- CaMg2Se3 (Immm): r2SCAN meta-GGA rms displacement of Se along the a axis at 298 K 0.092 Å, RMS atomic displacement (Se, b axis, 298 K) 0.096 Å, 298 K rms displacement ⟨u_c²⟩^(1/2) of selenium atoms 0.090 Å
- Zn2Sn3O8 (P63mc), at 600 K: r2SCAN meta-GGA cubic force at classical thermal amplitudes (% of harmonic) 21, four-phonon percentage of the total scattering rate of heat-carrying phonons 14, percentage contribution of tunneling to thermal conductivity 16
- GeP2Se6 (R3): r2SCAN+rVV10 P–Se nearest-neighbor distance 2.20 Å, Ge–Se nearest-neighbor distance 2.58 Å
- Ba3Nb2O7 (I4/mmm): r2SCAN meta-GGA single-axis rms displacement u_rms (Ba, 298 K) 0.080 Å, single-axis rms displacement u_rms (Nb, 298 K) 0.057 Å, single-axis rms displacement u_rms (O, 298 K) 0.083 Å
- SnS (Cmc21): HSE06 + spin-orbit coupling Seebeck coefficient S of the undoped material at 900 K -191 μV K⁻¹
- BaMg4Si3 (P4/mmm), n-type conduction: r2SCAN + spin-orbit coupling (remark: The undoped crystal's own electrons and holes change the coefficient by 10 μV/K or more up to 10²⁰ per cm³ at 300 K, up to 10²⁰ at 600 K and up to 10²⁰ at 900 K, and the second set's often at heavier doping and lower temperature too. Those values, of which some even have their sign reversed, hang on the overlap, and on giving electrons and holes the same relaxation time. r2SCAN can close a real gap. HSE06 gives these bands no gap) absolute Seebeck coefficient S(T = 300 K) at doping level N = 1e+18 cm⁻³ 24 μV K⁻¹, absolute Seebeck coefficient S(T = 300 K) at doping level N = 1e+19 cm⁻³ 24 μV K⁻¹, absolute Seebeck coefficient S(T = 300 K) at doping level N = 1e+20 cm⁻³ 17 μV K⁻¹, absolute Seebeck coefficient S(T = 300 K) at doping level N = 1e+21 cm⁻³ -20 μV K⁻¹
- MnInGaO4 (Imma), at 600 K: r2SCAN+U frequency ω at which the normalized cumulative κ_L reaches 50% 63 cm-1, frequency ω at which the normalized cumulative κ_L reaches 90% 155 cm-1
- AgGaS2 (Pna21): r2SCAN meta-GGA largest linear electro-optic coefficient 3.31 pm/V, largest EO figure of merit n³r 52.0 pm/V, maximum electro-optic figure of merit n³r/ε (ε along the field) 5.74 pm/V
- ilmenite-type TlSbO3 (R-3), at 300 K: r2SCAN+rVV10 median heat-carrier speed in the most thermally conductive direction 1.8 km/s, median τ_ph (heat carriers, highest-κ direction) 3.5 ps
- RbNa2AuO2 (Pnnm): r2SCAN meta-GGA centre of the most intense infrared absorption band 543 cm-1, intensity of the strongest IR band 588 km/mol, IR intensity summed over all modes 1655 km/mol, frequency of the highest polar LO mode 624 cm-1
- VCr2Ga (Ama2): r2SCAN meta-GGA single-axis rms displacement u_rms (V, 0 K) 0.042 Å, single-axis rms displacement u_rms (Cr, 0 K) 0.042 Å, single-axis rms displacement u_rms (Ga, 0 K) 0.039 Å
- Ca3Al2P4 (C2/c): r2SCAN + spin-orbit coupling Seebeck coefficient S of the undoped material at 900 K 220 μV K⁻¹